Calculated properties

- Si diffusion along the coincidence interface of W(110) with N-terminated TiN(111), 14:13 supercell match, relative rotation 0.8°, with the strain (0.8% and -2.2%) applied to TiN: PBEsol (remark: the same calculation in r2SCAN missed its lab check; an idealized interface) energy of the substitutional Si above the most stable state of Si there 0.00 eV, energy of the pair of substitutional Si and a vacancy on W sites above the most stable state of Si there 1.05 eV
- Si diffusion along a Σ9 symmetric tilt grain boundary in bcc Mo with (114) boundary plane and [1-10] tilt axis: PBEsol (remark: the same calculation in r2SCAN missed its lab check) energy of the substitutional Si above the most stable state of Si there 0.00 eV, energy of the pair of substitutional Si and a vacancy on Mo sites above the most stable state of Si there 1.53 eV, energy of the Si interstitial or interstitialcy above the most stable state of Si there 0.97 eV